DFT (LDA) gives polar orthorhombic (Pca21) Hf0.5Zr0.5O2 ((101) film at -2% biaxial strain, one quasi-random Hf16Zr16O64 cell, uniform polarization reversal with the polar and spacer layers swapping roles) (remark: the same calculation in r2SCAN+rVV10 missed its lab check; real films switch at far lower fields) an intrinsic switching field from the maximum slope of the energy path, forward of 13.2 MV/cm and a backward intrinsic coercive field (maximum-slope estimate from the switching path) of 15.0 MV/cm. DFT (r2SCAN) gives HfO2:(Mg,Nb) in the polar Pca2₁ phase, on 6.25% and 12.5% of cation sites respectively (0 GPa, one Hf26Nb4Mg2O64 quasirandom supercell, spatially uniform +P to −P switching, cross-plane oxygen motion through Pbcm) (remark: the same calculation in r2SCAN+rVV10 missed its lab check; real films switch at far lower fields) an intrinsic switching field from the maximum slope of the energy path, forward of 17.4 MV/cm and a backward intrinsic coercive field (maximum-slope estimate from the switching path) of 18.9 MV/cm. DFT (r2SCAN) gives Sc-substituted polar orthorhombic HfO2 with Sc on 6.25% of cation sites and 1.56% of the O sites vacant to compensate it ((111)-oriented film at +3% epitaxial strain, biaxial, one Hf30Sc2O63 special quasirandom structure, uniform switching through the Pbcm phase, oxygen ions passing through the cation planes) (remark: the same calculation in r2SCAN+rVV10 missed its lab check; real films switch at far lower fields) an intrinsic switching field from the maximum slope of the energy path, forward of 19.6 MV/cm and a backward intrinsic coercive field (maximum-slope estimate from the switching path) of 19.6 MV/cm. DFT (r2SCAN) gives polar orthorhombic (Pca21) ZrO2 with Y on 6.25% of the cation sites and Mo on 3.12% of the cation sites (stress-free, one quasi-random Zr29Y2MoO64 cell, uniform polarization reversal through the tetragonal structure) (remark: the same calculation in r2SCAN+rVV10 missed its lab check; real films switch at far lower fields) an intrinsic switching field from the maximum slope of the energy path, forward of 7.6 MV/cm and a backward intrinsic coercive field (maximum-slope estimate from the switching path) of 7.3 MV/cm. DFT (LDA) gives Tm-substituted polar orthorhombic ZrO2 with Tm on 6.25% of cation sites and 1.56% of the O sites vacant to compensate it (0 GPa, one Zr30Tm2O63 quasirandom supercell, spatially uniform +P to −P switching, cross-plane oxygen motion through Pbcm) (remark: the same calculation in r2SCAN+rVV10 missed its lab check; real films switch at far lower fields) an intrinsic switching field from the maximum slope of the energy path, forward of 16.2 MV/cm and a backward intrinsic coercive field (maximum-slope estimate from the switching path) of 14.8 MV/cm. r2SCAN+rVV10 predicts that polar orthorhombic (Pca21) HfO2 with La on 12.5% of the cation sites and compensating vacancies on 3.12% of the O sites, with the dopants filling adjacent cation planes in turn, normal to the polar phase's a axis (stress-free, Hf28La4O62 cell, uniform polarization reversal with the polar and spacer layers swapping roles) (remark: this method missed its lab check; real films switch at far lower fields) has an intrinsic switching field from the maximum slope of the energy path, forward of 11.4 MV/cm and a backward intrinsic coercive field (maximum-slope estimate from the switching path) of 8.6 MV/cm. DFT-PBEsol gives wz-AlN with Y on 25% of all cation sites, added plane by plane to adjacent (0001) layers (homogeneous ferroelectric switching via the layered hexagonal (h-BN-like) state, Al36Y12N48 supercell, zero external stress) (remark: the same calculation in r2SCAN+rVV10 missed its lab check; real films switch at far lower fields) an intrinsic switching field from the maximum slope of the energy path, forward of 31.2 MV/cm and a backward intrinsic coercive field (maximum-slope estimate from the switching path) of 31.3 MV/cm. DFT (r2SCAN) gives ZrO2:(Y,V) in the polar Pca2₁ phase, on 6.25% and 6.25% of cation sites respectively (0 GPa, one Zr28Y2V2O64 quasirandom supercell, spatially uniform +P to −P switching, cross-plane oxygen motion through Pbcm) (remark: the same calculation in r2SCAN+rVV10 missed its lab check; real films switch at far lower fields) an intrinsic switching field from the maximum slope of the energy path, forward of 10.2 MV/cm and a backward intrinsic coercive field (maximum-slope estimate from the switching path) of 8.7 MV/cm.